Computed values

Formula  Symmetry  Case  Theory  Remark  Result  measured
Sn2SiC  P3m1  +1% uniaxial strain along [0001]  PET-OMat-S (machine-learned potential)  -  cell volume per atom 22 Å³/atom  -
CaLi2Zn2  I4/mmm  -  AM05  -  DOS within ~0.2 eV of E_F 0.509 states/eV per atom  -
Mg2Cd2Hg2TeS5  C2  +1.5% uniaxial strain along [010]  DFT (PBEsol)  -  E_strained − E_unstrained 0.421 meV per atom; uniaxial normal stress (compression negative) 0.359 GPa  -
HfZrIr2As2  P-4m2  -  PBEsol+U  -  arithmetic mean of the Voigt and Reuss shear moduli 64.57 GPa; E_VRH 172.4 GPa; elastic stiffness constant C11 265.8 GPa; elastic stiffness constant C12 118.3 GPa; elastic stiffness constant C13 139.1 GPa; elastic stiffness constant C33 245.0 GPa  -
Hf2CrN  P6_3/mmc  -  DFT (PBEsol)  not the ground state  E_form -0.7 eV atom⁻¹  -
SrMg6Y  P4/mmm  -  DFT-LDA  -  cell volume per atom 26 Å³/atom  -
Fe2C  I4/mcm  on the lattice of Fe2B  r2SCAN meta-GGA  -  DOS within ~0.2 eV of E_F 0.548 states/eV per atom; spin polarization near the Fermi level -33.45 %; maximum spin magnetic moment on a single atom 2.661 μB  -
Mg2SiO4  P-3m1  +1.2% uniaxial strain along [1-100]  DFT (PBEsol)  -  theoretical bandgap energy 4.6 eV  unstrained Mg2SiO4 (forsterite, olivine, Pnma): band gap = 8.8 eV (approximate)